Calculated properties

r2SCAN+U predicts that NiO12P3V2 [P-1, triclinic] has an energy above hull of 20 meV/atom and a density of 3.48 g/cm³.